Calculated properties

Task: estimate the r²SCAN+rVV10 result for W3Se2S4 (space group P-6m2).
Answer: mean atoms-in-molecules (AIM) charge on W 1.36 e, mean atoms-in-molecules (AIM) charge on Se -0.56 e and mean atoms-in-molecules (AIM) charge on S -0.74 e

Q: What does r2SCAN give for Li$_8$SrCd$_4$ (space group I4/mmm)?
A: The optical dielectric constant (real part, 633 nm) is -14 and the imaginary dielectric function ε$_2$(633 nm) is 6.7.

Task: estimate the r2SCAN result for CaMg2Pt2 (space group P4/mbm).
Answer: atomic volume 18.1 Å³ per atom

Task: estimate the r²SCAN+U result for BaSr2CuF8 (space group P-1).
Answer: net magnetization 0.060 T

Task: estimate the HSE06 result for LiBa$_4$Pu$_3$O$_{12}$ (space group C2/m).
Answer: computed minimum vertical gap between the valence and conduction bands 2.69 eV

Task: estimate the r2SCAN result for Zr$_6$IrSe$_2$ (space group P$\bar{6}$2m).
Answer: shortest Zr–Ir distance 2.65 Å and shortest Zr–Se distance 2.86 Å

Q: What does r2SCAN give for BaCa$_2$MgCu (space group P4/mmm)?
A: The σ$_{abs}$/V for a small spherical nanoparticle in water at λ = 400–700 nm is 38 μm²/μm³ and the σ$_{abs}$/V for a small spherical nanoparticle in water at λ = 700–1350 nm is 7.3 μm²/μm³.

Task: estimate the r2SCAN result for ScWMn (space group Imma).
Answer: Fermi-level DOS including spin-orbit effects 0.81 per eV per atom and cohesive energy E$_c$ including the spin-orbit interaction 4.89 eV per atom

Q: What does r2SCAN give for MnRuBe4 (space group F-43m)?
A: The atomic volume is 9.3 Å³ per atom.

Task: estimate the r2SCAN result for V$_6$PdSn (space group Pm$\bar{3}$).
Answer: V 3d partial density of states at the Fermi level per eV per V atom 1.31, Pd 4d partial density of states at the Fermi level per eV per Pd atom 0.46, Sn 5s partial density of states at the Fermi level per eV per Sn atom 0.020 and Sn 5p partial density of states at the Fermi level per eV per Sn atom 0.21

Task: estimate the r2SCAN result for CaAl$_3$ (space group P6$_3$/mmc).
Answer: imaginary dielectric function ε$_2$ (interband only) at 3 eV 15 and imaginary dielectric function ε$_2$ (interband only) at 5 eV 3.9

Task: estimate the r2SCAN result for BaIr2Al3 (space group Cmcm).
Answer: computed electronic band gap 0.00 eV

Q: What does r2SCAN give for YRhPO (space group P4/nmm)?
A: The mean atoms-in-molecules (AIM) charge on Y is 2.14 e, the mean atoms-in-molecules (AIM) charge on Rh is -0.26 e, the mean atoms-in-molecules (AIM) charge on P is -0.46 e and the mean atoms-in-molecules (AIM) charge on O is -1.42 e.

Q: What does r2SCAN give for Er$_5$Tl$_3$ (space group P6$_3$/mcm)?
A: The Er 5d partial density of states at the Fermi level per eV per Er atom is 1.05, the Tl 6s partial density of states at the Fermi level per eV per Tl atom is 0.018 and the Tl 6p partial density of states at the Fermi level per eV per Tl atom is 0.79.

Task: estimate the r²SCAN shifted to the HSE06 gap result for lanthanum phosphate (space group Pnma).
Answer: n$_a$(589 nm) 1.71, real part of the refractive index for E ∥ b at 589 nm 1.69 and refractive index along the c axis at 589 nm 1.70
When LaPO4 (monazite, P21/c) is measured, the refractive index is 1.785 (at 589 nm, least principal value) and the refractive index is 1.84 (at 589 nm, greatest principal value).

Q: What does r2SCAN give for Sn$_5$As$_4$S (space group I4/mmm)?
A: The barycentre of the filled part of the As 4p band referenced to the Fermi energy is -3.31 eV, the number of electrons in occupied 3p states per S atom is 4.6 and the barycentre of the filled part of the S 3p band referenced to the Fermi energy is -3.76 eV.